First-principles data

| crystal | case | functional | remark | result |
|---|---|---|---|---|
| AB-type thermal ALD of Ru on Ru(0001) (A = CpRu(CO)2Me, B = H2) | doses: 10 Pa for 2 s then 100 Pa for 10 s, with 5 s purges | a mean-field microkinetic model on rev-vdW-DF2 (worse than guessing on published processes) | this model missed its lab check; the model has no sink for the precursor's carbon, so any that stays limits growth; no growth of Ru, with solid C favoured; that may be false, as this functional puts deposition too far uphill; not yet steady | net Ru loading per cycle at T = 100 °C 0.00 atoms/nm² |
| thermal ALD of RuSi on Ru/Si-terminated CsCl-type RuSi(110) from Ru(chd)(CO)3, then SiCl4, then H2 | doses: 10 Pa for 2 s then 100 Pa for 10 s then 100 Pa for 10 s, with 5 s purges, chd: 1,3-cyclohexadiene | a mean-field microkinetic model on RPBE//rev-vdW-DF2 (worse than guessing on published processes) | this model missed its lab check; growth from the precursor alone may be false; the model has no sink for the precursor's carbon, so any that stays limits growth; some by-products' volatility is assumed; no growth of RuSi; that may be false, as this functional puts deposition too far uphill | net Ru loading per cycle at T = 400 °C 0.00 atoms/nm²; net Si loading per cycle at T = 400 °C 0.00 atoms/nm² |